Computed values

| Formula | Symmetry | System | Functional | Remark | Result |
|---|---|---|---|---|---|
| monoclinic Mg₃Zn₂O₅ | C2/m | -0.75% (010) biaxial strain | MACE-MPA-0 (machine-learned potential) | - | energy relative to the unstrained cell 1.145 meV/atom; mean in-plane stress, positive in tension -2.499 GPa |
| orthorhombic ThSeF₂ | Pmmn | - | HSE06 | - | calculated band gap 3.34 eV |
| monoclinic In₂GeTe₄ | C2/m | - | PBEsol | - | density of states within about 0.2 eV of the Fermi level 0.244 states/eV per atom |
| rhombohedral In₃BPSb₃ | R3m | - | SG4 | - | calculated band gap 0.00 eV |
| Ti4C3Si | Pmm2 | - | HISS+SOC | - | volume 12.1 Å³ per atom |
| monoclinic Ga₂BiSbSe₄Te₂ | Cm | - | HSE06+D3(BJ) | - | volume 25.4 Å³ per atom |
| tetragonal YCu₄Zn₂ | I4/mmm | - | PBEsol | - | elastic constant C33 220.7 GPa; elastic constant C44 35.71 GPa; Poisson's ratio (Hill average) 0.333; longitudinal speed of sound in a polycrystal 4.723 km/s; transverse speed of sound in a polycrystal 2.364 km/s; elastic Debye temperature 326.4 K |
| TiHfAu | P4/nmm | - | LDA | - | energy of formation -0.29 eV per atom |
| tetragonal CsRbCa₂P₂ | P4mm | - | HSE06 | - | calculated band gap 2.24 eV |
| tetragonal Rb₂CdBr₄ | I4/mmm | - | r²SCAN+rVV10 | doubtful: it includes the strain energy of another functional's geometry | energy of formation -1.77 eV per atom |
| L12 TiNi₃ | - | - | HSE12s | without LO-TO splitting | top optical phonon 277 cm⁻¹ |
| orthorhombic YIn₂AlN₄ | Pmm2 | - | r²SCAN | - | calculated band gap 1.19 eV |
| trigonal MgBeZn₄Se₆ | P3m1 | - | PET-OMat-S (machine-learned potential) | - | energy of formation -0.78 eV per atom |
| tetragonal MgZn₄S₅ | I-4m2 | - | PBEsol | - | hole mass (harmonic mean over directions) 0.435 m_e; shear modulus (Hill average) 29.69 GPa; Young's modulus (Hill average) 78.57 GPa; elastic constant C11 124.5 GPa; elastic constant C12 35.51 GPa |
| tetragonal MgZn₃Zr₄Rh₄ | I4mm | -2.4% strain applied along the [001] axis | r²SCAN | - | volume 16.5 Å³ per atom |
| tetragonal SnGe₄C | I-4m2 | - | PET-OMat-S (machine-learned potential) | doubtful: the cell is unstable against strain in DFT | bulk modulus 67 GPa |
| tetragonal Cr₂IrAu₅ | I4/mmm | - | LDA | doubtful: it includes the strain energy of another functional's geometry | energy of formation 0.27 eV per atom |
| hexagonal MoW₃Te₈ | P-6m2 | - | rVV10 | - | energy of formation 0.01 eV per atom |
| tetragonal Pd₄GeSi | P4/mmm | - | r²SCAN | - | lowest optical phonon at the zone centre (negative if imaginary) 97.68 cm⁻¹ |
| CaIr2Ge2 | Fmmm | - | HSE06 | - | volume 17.9 Å³ per atom |
| Hf2NbC3 | P-3m1 | +0.8% uniaxial strain along [0001] | MS-B86bl | - | volume 12.0 Å³ per atom |
| tetragonal Hf₂ZrTiN₄ | P4mm | - | r²SCAN+SOC | - | calculated band gap 0.00 eV |
| rhombohedral TaWMoP₃ | R3 | - | PET-OMat-S (machine-learned potential) | - | energy of formation -0.65 eV per atom |
| orthorhombic RbNa₂P | Pmmn | - | r²SCAN0 | - | volume 29.6 Å³ per atom |